Relaxed structures from a DFT study of Ti at the coincidence interface of Cu(111) with Ta-terminated rock-salt TaN(111)

They can include metastable forms and reference structures, such as a clean host or a free molecule. Learned potentials proposed many of the starting structures, and made any amorphous part.

A periodic cell (Cu90N27Ta36Ti), relaxed in r2SCAN with the first 31 atoms held:
154
Lattice="8.849 2.1896 0 -6.3207 6.5687 0 -0.1344 -0.0832 24.7872" pbc="T T T"
N 7.215 2.768 20.003
N 2.068 4.055 20.027
N 5.17 4.877 20.002
N -0.067 6.263 20.035
N 3.069 7.155 19.972
N 1.239 1.227 20.11
N 4.241 1.917 20.127
N -2.952 5.534 20.111
N -0.879 3.367 20.163
Ta 1.726 5.855 21.244
Ta 2.958 0.715 21.276
Ta 5.993 1.456 21.348
Ta 3.802 3.659 21.331
Ta 0.859 2.966 21.392
Ta -4.254 4.325 21.374
Ta -1.238 5.134 21.383
Ta -6.3 6.526 21.372
Ta -2.135 2.138 21.494
Cu 2.815 2.217 23.488
Cu 1.881 4.418 23.471
Cu -4.516 6.466 23.514
Cu 0.386 6.465 23.469
Cu 2.893 6.743 23.49
Cu -1.986 6.762 23.5
Cu 0.352 1.827 23.629
Cu 7.64 2.165 23.6
Cu 5.226 2.514 23.591
Cu -0.539 4.129 23.614
Cu -2.955 4.54 23.603
Cu 4.375 4.782 23.573
Cu -2.065 2.259 23.967
Cu 3.161 3.788 0.805
Cu -0.685 5.915 0.811
Cu 1.846 5.954 0.791
Cu 3.069 8.184 0.816
Cu 1.872 1.548 0.888
Cu 4.34 1.587 0.878
Cu 0.669 3.695 0.9
Cu -3.183 5.997 0.885
Cu 4.397 6.062 0.875
Cu 0.481 8.114 0.887
Cu -0.681 1.531 1.03
Cu -1.904 3.811 1.034
Cu 5.596 3.794 1.014
Cu 0.583 5.223 2.896
Cu 3.107 5.232 2.89
Cu -4.481 5.256 2.938
Cu -0.706 7.397 2.948
Cu 1.838 7.41 2.886
Cu 0.604 0.84 2.985
Cu 3.11 0.851 2.994
Cu -0.657 3.037 3.004
Cu 1.875 3.029 2.958
Cu 4.351 3.025 2.983
Cu 6.884 3.015 2.999
Cu -1.95 5.258 2.992
Cu 5.621 5.251 2.997
Cu -1.957 2.3 5.013
Cu 0.595 2.302 5.038
Cu 5.618 2.286 5.032
Cu 8.167 2.276 4.998
Cu -3.228 4.514 5.028
Cu -0.678 4.505 5.013
Cu 1.846 4.498 4.984
Cu 4.348 4.496 5.011
Cu 0.577 6.669 4.974
Cu 3.102 6.688 4.97
Cu 3.104 2.299 5.081
Cu -4.483 6.688 5.062
Cu -1.957 6.689 5.071
Cu -0.688 1.527 7.018
Cu -1.955 3.776 7.029
Cu 5.598 3.758 7.038
Cu 1.85 5.955 7.047
Cu 0.574 8.09 7.044
Cu 0.595 3.778 7.057
Cu 3.076 3.769 7.116
Cu -5.747 5.93 7.11
Cu -3.233 5.962 7.134
Cu -0.677 5.961 7.091
Cu 4.336 5.964 7.054
Cu 1.833 1.573 7.171
Cu 4.364 1.568 7.17
Cu -0.671 2.976 8.976
Cu 6.835 2.952 8.989
Cu 5.602 5.263 9.015
Cu -1.888 5.239 9.129
Cu 0.624 5.245 9.137
Cu 0.537 0.753 9.19
Cu 4.288 3.084 9.181
Cu -4.467 5.194 9.222
Cu 3.089 5.242 9.191
Cu 1.828 7.379 9.182
Cu 3.098 0.837 9.265
Cu 1.766 3.023 9.268
Cu -0.684 7.42 9.256
Cu -1.996 2.214 10.822
Ti -0.473 4.223 11.222
Cu -2.952 4.506 11.202
Cu 0.455 1.919 11.31
Cu 7.773 2.205 11.25
Cu 5.346 2.492 11.273
Cu 4.476 4.788 11.279
Cu 2.931 2.278 11.366
Cu 2.038 4.496 11.376
Cu -4.394 6.527 11.352
Cu 0.529 6.569 11.376
Cu -1.886 6.721 11.37
Cu 3.025 6.795 11.373
Ta -1.932 2.35 13.294
Ta 0.221 0.141 13.47
Ta 6.002 1.502 13.524
Ta 3.916 3.694 13.536
Ta -4.082 4.537 13.475
Ta 3.111 0.866 13.569
Ta 1.03 3.078 13.554
Ta -1.139 5.26 13.589
Ta 1.807 5.93 13.641
N 5.712 3.329 14.643
N -0.328 1.825 14.739
N 3.636 5.485 14.734
N 1.454 7.785 14.708
N -2.405 3.938 14.764
N -4.493 6.185 14.822
N 0.436 4.627 14.948
N 2.635 2.487 14.952
N -1.603 6.929 14.969
Ta 2.291 4.332 16.023
Ta 0.236 6.489 16.023
Ta 7.258 2.803 16.135
Ta 5.219 4.907 16.141
Ta 3.043 7.137 16.137
Ta 1.239 1.199 16.187
Ta 4.469 2.189 16.153
Ta -0.867 3.351 16.205
Ta -2.935 5.566 16.199
N 3.108 0.872 17.188
N 1.027 3.047 17.268
N -1.098 5.258 17.259
N 3.76 3.777 17.483
N 1.735 5.869 17.516
N -0.287 7.98 17.478
N -0.023 -0.04 17.602
N -4.23 4.332 17.579
N -2.111 2.157 17.67
Ta -0.271 1.834 18.712
Ta 2.546 2.347 18.707
Ta 5.407 3.087 18.715
Ta -2.369 4.013 18.707
Ta 0.349 4.535 18.703
Ta -4.466 6.22 18.662
Ta -1.753 6.792 18.702
Ta 3.374 5.331 18.895
Ta 1.251 7.529 18.905

A periodic cell (Cu90N27Ta36Ti), relaxed in r2SCAN with the first 31 atoms held:
154
Lattice="8.849 2.1896 0 -6.3207 6.5687 0 -0.1344 -0.0832 24.7872" pbc="T T T"
N 7.215 2.768 20.003
N 2.068 4.055 20.027
N 5.17 4.877 20.002
N -0.067 6.263 20.035
N 3.069 7.155 19.972
N 1.239 1.227 20.11
N 4.241 1.917 20.127
N -2.952 5.534 20.111
N -0.879 3.367 20.163
Ta 1.726 5.855 21.244
Ta 2.958 0.715 21.276
Ta 5.993 1.456 21.348
Ta 3.802 3.659 21.331
Ta 0.859 2.966 21.392
Ta -4.254 4.325 21.374
Ta -1.238 5.134 21.383
Ta -6.3 6.526 21.372
Ta -2.135 2.138 21.494
Cu 2.815 2.217 23.488
Cu 1.881 4.418 23.471
Cu -4.516 6.466 23.514
Cu 0.386 6.465 23.469
Cu 2.893 6.743 23.49
Cu -1.986 6.762 23.5
Cu 0.352 1.827 23.629
Cu 7.64 2.165 23.6
Cu 5.226 2.514 23.591
Cu -0.539 4.129 23.614
Cu -2.955 4.54 23.603
Cu 4.375 4.782 23.573
Cu -2.065 2.259 23.967
Cu 3.165 3.787 0.803
Cu -0.681 5.916 0.814
Cu 1.852 5.958 0.791
Cu 3.072 8.183 0.817
Cu 1.876 1.548 0.887
Cu 4.344 1.588 0.874
Cu 0.674 3.697 0.9
Cu -3.181 5.996 0.887
Cu 4.403 6.063 0.874
Cu 0.487 8.114 0.889
Cu -0.676 1.531 1.033
Cu -1.898 3.81 1.031
Cu 5.601 3.793 1.014
Cu 0.594 5.226 2.894
Cu 3.116 5.231 2.884
Cu -4.477 5.253 2.945
Cu -0.702 7.397 2.945
Cu 1.845 7.413 2.896
Cu 0.613 0.837 2.989
Cu 3.117 0.847 2.993
Cu -0.649 3.037 3.004
Cu 1.883 3.027 2.953
Cu 4.359 3.023 2.979
Cu 6.893 3.013 3
Cu 5.631 5.25 2.997
Cu -1.943 5.253 2.99
Cu -1.939 2.301 5.014
Cu 0.606 2.299 5.039
Cu 5.628 2.283 5.028
Cu 8.179 2.284 5.012
Cu -3.217 4.509 5.034
Cu -0.659 4.51 5.008
Cu 1.859 4.497 4.976
Cu 4.36 4.495 5.002
Cu 0.579 6.675 4.976
Cu 3.105 6.683 4.978
Cu 3.113 2.294 5.069
Cu -4.467 6.681 5.075
Cu -1.948 6.677 5.068
Cu -0.667 1.545 7.044
Cu -1.917 3.784 7.02
Cu 5.618 3.756 7.023
Cu 1.833 5.955 7.043
Cu 4.372 1.552 7.14
Cu 0.622 3.784 7.054
Cu 3.094 3.764 7.091
Cu -5.735 5.923 7.112
Cu -0.668 5.959 7.113
Cu 4.344 5.96 7.051
Cu 0.583 8.106 7.052
Cu 1.849 1.567 7.168
Cu -3.215 5.945 7.17
Cu -0.603 3.017 8.998
Cu 6.857 2.981 9.006
Cu 5.659 5.262 8.977
Cu 4.319 3.072 9.137
Cu 3.053 5.245 9.132
Cu 0.562 0.744 9.181
Cu -1.866 5.234 9.183
Cu 0.601 5.226 9.188
Cu -0.678 7.432 9.233
Cu 1.823 7.38 9.179
Cu 3.108 0.837 9.267
Cu 1.822 3.027 9.252
Cu -4.447 5.157 9.268
Cu -1.886 2.292 10.822
Cu 7.819 2.238 11.239
Cu 5.463 2.499 11.243
Cu -0.446 4.224 11.246
Ti 4.466 4.792 11.227
Cu 0.525 1.972 11.268
Cu -2.836 4.559 11.293
Cu 3.013 2.343 11.371
Cu 1.931 4.508 11.367
Cu -4.379 6.548 11.356
Cu 0.497 6.564 11.384
Cu -1.877 6.807 11.366
Cu 2.983 6.847 11.38
Ta -1.98 2.353 13.298
Ta 0.214 0.167 13.466
Ta 5.996 1.51 13.535
Ta 1.019 3.072 13.521
Ta -4.114 4.524 13.511
Ta -1.137 5.271 13.524
Ta 3.09 0.869 13.567
Ta 3.911 3.722 13.611
Ta 1.829 5.93 13.655
N -0.336 1.839 14.732
N 5.73 3.336 14.673
N -2.4 3.968 14.746
N 1.443 7.788 14.676
N 3.635 5.502 14.846
N -4.501 6.202 14.824
N 0.393 4.641 14.9
N -1.623 6.892 14.943
N 2.565 2.465 14.96
Ta 2.216 4.325 15.982
Ta 0.21 6.501 16.008
Ta 4.446 2.173 16.139
Ta 7.271 2.795 16.145
Ta 1.213 1.194 16.183
Ta -0.874 3.37 16.197
Ta 5.265 4.925 16.155
Ta -2.934 5.561 16.201
Ta 3.012 7.198 16.153
N 3.092 0.868 17.181
N 1.013 3.046 17.275
N -1.095 5.271 17.261
N 3.754 3.797 17.419
N 1.732 5.873 17.495
N -0.298 7.984 17.478
N -0.026 -0.024 17.644
N -4.246 4.342 17.559
N -2.102 2.144 17.678
Ta -0.272 1.846 18.719
Ta 2.561 2.363 18.698
Ta 5.384 3.095 18.707
Ta -2.375 4.012 18.704
Ta 0.347 4.542 18.706
Ta -4.461 6.223 18.669
Ta -1.758 6.801 18.702
Ta 3.381 5.317 18.872
Ta 1.252 7.53 18.907

A periodic cell (Cu90N27Ta36Ti), relaxed in r2SCAN with the first 31 atoms held:
154
Lattice="8.849 2.1896 0 -6.3207 6.5687 0 -0.1344 -0.0832 24.7872" pbc="T T T"
N 7.215 2.768 20.003
N 2.068 4.055 20.027
N 5.17 4.877 20.002
N -0.067 6.263 20.035
N 3.069 7.155 19.972
N 1.239 1.227 20.11
N 4.241 1.917 20.127
N -2.952 5.534 20.111
N -0.879 3.367 20.163
Ta 1.726 5.855 21.244
Ta 2.958 0.715 21.276
Ta 5.993 1.456 21.348
Ta 3.802 3.659 21.331
Ta 0.859 2.966 21.392
Ta -4.254 4.325 21.374
Ta -1.238 5.134 21.383
Ta -6.3 6.526 21.372
Ta -2.135 2.138 21.494
Cu 2.815 2.217 23.488
Cu 1.881 4.418 23.471
Cu -4.516 6.466 23.514
Cu 0.386 6.465 23.469
Cu 2.893 6.743 23.49
Cu -1.986 6.762 23.5
Cu 0.352 1.827 23.629
Cu 7.64 2.165 23.6
Cu 5.226 2.514 23.591
Cu -0.539 4.129 23.614
Cu -2.955 4.54 23.603
Cu 4.375 4.782 23.573
Cu -2.065 2.259 23.967
Cu 3.149 3.789 0.806
Cu -0.694 5.916 0.808
Cu 1.835 5.96 0.793
Cu 3.059 8.187 0.815
Cu 1.86 1.552 0.885
Cu 4.329 1.589 0.874
Cu 0.657 3.699 0.904
Cu -3.196 5.997 0.886
Cu 4.385 6.063 0.871
Cu 0.468 8.117 0.884
Cu -0.69 1.533 1.034
Cu -1.915 3.811 1.033
Cu 5.586 3.796 1.01
Cu 0.565 5.23 2.898
Cu 3.089 5.235 2.886
Cu -4.504 5.254 2.936
Cu -0.724 7.403 2.948
Cu 1.819 7.419 2.889
Cu 0.586 0.842 2.99
Cu 3.089 0.855 2.982
Cu -0.676 3.042 3.005
Cu 1.856 3.031 2.959
Cu 4.334 3.029 2.977
Cu 6.867 3.019 2.999
Cu -1.965 5.263 2.984
Cu 5.604 5.252 2.994
Cu -1.978 2.306 5.02
Cu 0.567 2.305 5.038
Cu 5.595 2.293 5.033
Cu 8.141 2.291 5.013
Cu -3.244 4.518 5.016
Cu -0.702 4.513 5.012
Cu 1.82 4.504 4.981
Cu 4.326 4.5 5.001
Cu 0.551 6.683 4.978
Cu 3.068 6.689 4.972
Cu 3.079 2.302 5.068
Cu -4.505 6.679 5.053
Cu -1.989 6.697 5.059
Cu -1.976 3.786 7.036
Cu 5.571 3.767 7.043
Cu 4.314 5.977 7.022
Cu -0.715 1.551 7.05
Cu 1.8 1.553 7.126
Cu 0.561 3.782 7.053
Cu 3.053 3.773 7.092
Cu -3.258 5.959 7.143
Cu -0.718 5.98 7.075
Cu 1.798 5.959 7.058
Cu 0.539 8.113 7.06
Cu 3.063 8.12 7.11
Cu 4.331 1.58 7.165
Cu -0.694 3.016 9.024
Cu 6.806 2.988 9.017
Cu 5.568 5.282 9.002
Cu 0.532 5.234 9.148
Cu -1.926 5.259 9.133
Cu 3.06 5.279 9.119
Cu 0.499 0.763 9.187
Cu 1.754 2.996 9.166
Cu 4.253 3.108 9.2
Cu -4.51 5.21 9.217
Cu 1.771 7.378 9.206
Cu -0.725 7.452 9.244
Cu 3.06 0.842 9.251
Cu -2.041 2.278 10.844
Cu -0.626 4.262 11.202
Cu -3.009 4.559 11.184
Cu 0.405 2.043 11.272
Cu 7.773 2.248 11.26
Cu 2.942 2.276 11.343
Cu 5.357 2.511 11.303
Ti 1.884 4.492 11.29
Cu 4.431 4.803 11.253
Cu -4.461 6.605 11.346
Cu 0.452 6.602 11.387
Cu -1.921 6.739 11.356
Cu 3.004 6.836 11.384
Ta -1.902 2.333 13.317
Ta 0.207 0.147 13.486
Ta 3.925 3.697 13.515
Ta -4.08 4.534 13.474
Ta -1.107 5.251 13.518
Ta 3.117 0.856 13.558
Ta 6.019 1.514 13.573
Ta 1.01 3.054 13.554
Ta 1.825 5.925 13.709
N 5.701 3.351 14.657
N -2.384 3.965 14.746
N 3.658 5.456 14.734
N -0.327 1.809 14.789
N -4.48 6.188 14.814
N 1.456 7.826 14.77
N 2.642 2.488 14.943
N 0.431 4.622 14.939
N -1.616 6.875 14.943
Ta 2.284 4.317 16.013
Ta 0.208 6.479 16.001
Ta 3.072 7.122 16.134
Ta 1.267 1.187 16.209
Ta 4.48 2.159 16.158
Ta 7.221 2.831 16.153
Ta -0.869 3.362 16.215
Ta 5.223 4.935 16.152
Ta -2.947 5.541 16.198
N 3.125 0.86 17.19
N 1.028 3.043 17.27
N -1.101 5.265 17.266
N 3.774 3.771 17.47
N 1.74 5.868 17.499
N -0.276 7.96 17.475
N -0.033 -0.039 17.573
N -4.231 4.334 17.606
N -2.115 2.167 17.686
Ta -0.272 1.835 18.713
Ta 2.547 2.347 18.708
Ta 5.42 3.069 18.711
Ta -2.368 4.013 18.712
Ta 0.355 4.535 18.706
Ta -4.478 6.226 18.662
Ta -1.747 6.801 18.709
Ta 3.382 5.325 18.901
Ta 1.255 7.523 18.897

A periodic cell (Cu90N27Ta36Ti), relaxed in r2SCAN with the first 31 atoms held:
154
Lattice="8.849 2.1896 0 -6.3207 6.5687 0 -0.1344 -0.0832 24.7872" pbc="T T T"
N 7.215 2.768 20.003
N 2.068 4.055 20.027
N 5.17 4.877 20.002
N -0.067 6.263 20.035
N 3.069 7.155 19.972
N 1.239 1.227 20.11
N 4.241 1.917 20.127
N -2.952 5.534 20.111
N -0.879 3.367 20.163
Ta 1.726 5.855 21.244
Ta 2.958 0.715 21.276
Ta 5.993 1.456 21.348
Ta 3.802 3.659 21.331
Ta 0.859 2.966 21.392
Ta -4.254 4.325 21.374
Ta -1.238 5.134 21.383
Ta -6.3 6.526 21.372
Ta -2.135 2.138 21.494
Cu 2.815 2.217 23.488
Cu 1.881 4.418 23.471
Cu -4.516 6.466 23.514
Cu 0.386 6.465 23.469
Cu 2.893 6.743 23.49
Cu -1.986 6.762 23.5
Cu 0.352 1.827 23.629
Cu 7.64 2.165 23.6
Cu 5.226 2.514 23.591
Cu -0.539 4.129 23.614
Cu -2.955 4.54 23.603
Cu 4.375 4.782 23.573
Cu -2.065 2.259 23.967
Cu 3.159 3.783 0.801
Cu -0.686 5.911 0.813
Cu 1.844 5.952 0.794
Cu 3.07 8.179 0.816
Cu 1.871 1.545 0.886
Cu 4.341 1.583 0.876
Cu 0.668 3.691 0.901
Cu -3.184 5.99 0.885
Cu 4.397 6.058 0.875
Cu 0.483 8.111 0.884
Cu -0.681 1.526 1.032
Cu -1.904 3.807 1.036
Cu 5.597 3.789 1.011
Cu -4.485 5.245 2.944
Cu 0.581 5.215 2.898
Cu 3.104 5.222 2.886
Cu -0.704 7.391 2.943
Cu 1.837 7.407 2.891
Cu 0.604 0.831 2.987
Cu 3.109 0.838 2.983
Cu -0.66 3.031 3.007
Cu 1.871 3.019 2.959
Cu 4.345 3.019 2.972
Cu 6.883 3.009 2.998
Cu -1.951 5.247 2.996
Cu 5.62 5.241 2.997
Cu -1.956 2.293 5.022
Cu 0.589 2.289 5.044
Cu 5.608 2.282 5.017
Cu 8.164 2.278 5.004
Cu -3.227 4.497 5.031
Cu -0.681 4.494 5.025
Cu 1.839 4.483 4.983
Cu 4.343 4.484 5.003
Cu 0.575 6.662 4.978
Cu 3.092 6.672 4.971
Cu 3.101 2.277 5.062
Cu -4.478 6.671 5.063
Cu -1.949 6.679 5.061
Cu 5.59 3.751 7.035
Cu 4.328 5.946 7.043
Cu 0.552 8.102 7.02
Cu -0.69 1.532 7.051
Cu 3.07 3.736 7.083
Cu -1.952 3.764 7.055
Cu 0.59 3.759 7.072
Cu -5.755 5.918 7.086
Cu -3.206 5.944 7.123
Cu -0.673 5.947 7.114
Cu 1.83 5.928 7.055
Cu 1.827 1.548 7.165
Cu 4.36 1.553 7.159
Cu -0.657 2.987 9.028
Cu 6.825 2.967 9.003
Cu 5.59 5.248 9.022
Cu 3.076 5.199 9.149
Cu 1.768 7.365 9.105
Cu 0.527 0.717 9.201
Cu 1.777 2.992 9.242
Cu 4.287 3.059 9.162
Cu -4.448 5.188 9.158
Cu -1.879 5.218 9.175
Cu 0.601 5.197 9.206
Cu -0.699 7.416 9.24
Cu 3.094 0.821 9.254
Cu -1.982 2.254 10.844
Cu 7.76 2.211 11.242
Cu -0.509 4.209 11.247
Cu -2.945 4.508 11.246
Cu 4.475 4.709 11.247
Cu 0.44 1.973 11.296
Cu 5.379 2.463 11.256
Cu -4.409 6.588 11.34
Ti 3.02 6.769 11.28
Cu 2.957 2.317 11.352
Cu 1.919 4.45 11.369
Cu 0.447 6.525 11.392
Cu -1.928 6.738 11.357
Ta -1.945 2.365 13.318
Ta 0.189 0.163 13.473
Ta 6.005 1.515 13.541
Ta 1.009 3.072 13.547
Ta 3.89 3.724 13.531
Ta -4.093 4.525 13.523
Ta -1.141 5.257 13.527
Ta 3.104 0.887 13.551
Ta 1.837 5.96 13.691
N 5.684 3.338 14.645
N 1.457 7.801 14.739
N -0.335 1.832 14.763
N -2.388 3.964 14.773
N 3.63 5.486 14.822
N -4.492 6.219 14.794
N 2.626 2.486 14.944
N 0.378 4.612 14.915
N -1.622 6.896 14.939
Ta 2.229 4.311 15.981
Ta 0.21 6.474 15.987
Ta 1.251 1.192 16.201
Ta 4.479 2.172 16.163
Ta 7.244 2.81 16.155
Ta -0.886 3.356 16.203
Ta 5.241 4.907 16.165
Ta -2.957 5.576 16.196
Ta 3.075 7.2 16.155
N 3.115 0.875 17.192
N 1.012 3.05 17.269
N -1.107 5.266 17.251
N 3.747 3.788 17.439
N 1.746 5.881 17.48
N -0.281 7.961 17.475
N -0.04 -0.018 17.618
N -4.225 4.324 17.587
N -2.104 2.154 17.689
Ta -0.267 1.85 18.721
Ta 2.548 2.36 18.703
Ta 5.401 3.086 18.703
Ta -2.361 4.016 18.709
Ta 0.351 4.546 18.702
Ta -4.474 6.215 18.661
Ta -1.751 6.794 18.705
Ta 3.38 5.32 18.885
Ta 1.249 7.529 18.905

A periodic cell (Cu90N27Ta36Ti), relaxed in r2SCAN with the first 31 atoms held:
154
Lattice="8.849 2.1896 0 -6.3207 6.5687 0 -0.1344 -0.0832 24.7872" pbc="T T T"
N 7.215 2.768 20.003
N 2.068 4.055 20.027
N 5.17 4.877 20.002
N -0.067 6.263 20.035
N 3.069 7.155 19.972
N 1.239 1.227 20.11
N 4.241 1.917 20.127
N -2.952 5.534 20.111
N -0.879 3.367 20.163
Ta 1.726 5.855 21.244
Ta 2.958 0.715 21.276
Ta 5.993 1.456 21.348
Ta 3.802 3.659 21.331
Ta 0.859 2.966 21.392
Ta -4.254 4.325 21.374
Ta -1.238 5.134 21.383
Ta -6.3 6.526 21.372
Ta -2.135 2.138 21.494
Cu 2.815 2.217 23.488
Cu 1.881 4.418 23.471
Cu -4.516 6.466 23.514
Cu 0.386 6.465 23.469
Cu 2.893 6.743 23.49
Cu -1.986 6.762 23.5
Cu 0.352 1.827 23.629
Cu 7.64 2.165 23.6
Cu 5.226 2.514 23.591
Cu -0.539 4.129 23.614
Cu -2.955 4.54 23.603
Cu 4.375 4.782 23.573
Cu -2.065 2.259 23.967
Cu 3.159 3.789 0.805
Cu -0.686 5.916 0.813
Cu 1.842 5.959 0.791
Cu 3.068 8.186 0.814
Cu 1.871 1.549 0.885
Cu 4.339 1.589 0.878
Cu 0.667 3.7 0.901
Cu -3.186 5.998 0.888
Cu 4.396 6.065 0.874
Cu 0.478 8.117 0.887
Cu -0.681 1.533 1.033
Cu -1.904 3.813 1.035
Cu 5.596 3.797 1.011
Cu 0.58 5.228 2.901
Cu 3.101 5.237 2.883
Cu -4.486 5.257 2.943
Cu 1.835 7.418 2.888
Cu 0.605 0.841 2.987
Cu 3.11 0.852 2.995
Cu -0.659 3.042 3.006
Cu 1.873 3.027 2.952
Cu 4.351 3.029 2.977
Cu 6.882 3.019 2.999
Cu -1.953 5.261 2.996
Cu 5.619 5.254 2.996
Cu -0.708 7.4 2.951
Cu -1.958 2.311 5.015
Cu 0.595 2.304 5.037
Cu 5.617 2.291 5.031
Cu 8.164 2.29 5.003
Cu -3.23 4.517 5.035
Cu -0.682 4.511 5.021
Cu 1.841 4.493 4.978
Cu 4.336 4.506 4.999
Cu 0.573 6.676 4.979
Cu 3.088 6.691 4.97
Cu 3.108 2.305 5.069
Cu -4.477 6.688 5.067
Cu -1.958 6.691 5.082
Cu -0.686 1.556 7.029
Cu -1.956 3.785 7.045
Cu 5.579 3.779 7.012
Cu 1.83 5.935 7.044
Cu 4.313 5.976 7.048
Cu 0.572 8.108 7.045
Cu 1.847 1.576 7.144
Cu 0.591 3.777 7.063
Cu 3.075 3.768 7.116
Cu -5.751 5.935 7.091
Cu -0.675 5.967 7.112
Cu 4.366 1.572 7.174
Cu -3.228 5.956 7.168
Cu -0.655 3.013 9.017
Cu 6.818 3.022 8.963
Cu 5.572 5.293 8.996
Cu 0.541 0.768 9.146
Cu 1.827 7.343 9.126
Cu 1.788 3.015 9.239
Cu 4.292 3.093 9.187
Cu 0.591 5.211 9.189
Cu 3.07 5.231 9.193
Cu -1.876 5.255 9.167
Cu 3.091 0.84 9.27
Cu -4.488 5.2 9.254
Cu -0.669 7.461 9.272
Cu -2.028 2.336 10.815
Ti 7.784 2.214 11.208
Cu -0.494 4.221 11.248
Cu -2.902 4.601 11.242
Cu 0.432 2.032 11.26
Cu 5.321 2.57 11.311
Cu 4.458 4.838 11.282
Cu 2.9 2.292 11.367
Cu 1.958 4.48 11.377
Cu 0.46 6.48 11.381
Cu -4.481 6.575 11.37
Cu -1.91 6.815 11.371
Cu 3.006 6.754 11.376
Ta -1.944 2.299 13.291
Ta 1.019 3.066 13.531
Ta 3.892 3.685 13.528
Ta -4.091 4.538 13.469
Ta -1.152 5.251 13.526
Ta 0.198 0.14 13.561
Ta 3.106 0.848 13.573
Ta 6.03 1.507 13.552
Ta 1.81 5.953 13.651
N 5.684 3.33 14.656
N -2.402 3.947 14.738
N 3.634 5.457 14.72
N -0.352 1.846 14.752
N -4.453 6.149 14.848
N 1.434 7.783 14.81
N 2.622 2.483 14.948
N 0.418 4.606 14.899
N -1.611 6.866 14.952
Ta 2.265 4.327 16.012
Ta 0.223 6.425 16.008
Ta 5.215 4.92 16.142
Ta 3.065 7.091 16.148
Ta 1.245 1.2 16.174
Ta 4.466 2.162 16.157
Ta 7.229 2.837 16.154
Ta -0.874 3.355 16.204
Ta -2.931 5.527 16.211
N 3.1 0.851 17.179
N 1.022 3.04 17.266
N -1.101 5.252 17.28
N 3.759 3.774 17.463
N 1.734 5.866 17.52
N -0.275 7.962 17.453
N -4.225 4.33 17.605
N -6.346 6.524 17.566
N -2.119 2.163 17.686
Ta -0.27 1.829 18.71
Ta 2.551 2.344 18.701
Ta 5.407 3.071 18.706
Ta -2.37 4.009 18.715
Ta 0.357 4.528 18.705
Ta -4.471 6.226 18.66
Ta -1.751 6.808 18.701
Ta 3.378 5.325 18.899
Ta 1.247 7.532 18.894
